DFT results

detailed balance with unit sticking on rev-vdW-DF2 gives CH3NH2 adsorbed on the Ru(0001) surface (remark: this method missed its lab check on binding energies) a log10 of the thermal desorption rate constant k_des in s⁻¹ at 200 °C of 2.8, a log10 of the thermal desorption rate constant k_des in s⁻¹ at 300 °C of 5.2 and a log10 of the thermal desorption rate constant k_des in s⁻¹ at 400 °C of 6.8.
detailed balance with unit sticking on optB88-vdW//rev-vdW-DF2 predicts that HF adsorbed on the Mo(110) surface (remark: the same calculation in rev-vdW-DF2 missed its lab check on binding energies) has a log10 of the thermal desorption rate constant k_des in s⁻¹ at 200 °C of 10.8, a log10 of the thermal desorption rate constant k_des in s⁻¹ at 300 °C of 11.3 and a log10 of the thermal desorption rate constant k_des in s⁻¹ at 400 °C of 11.6.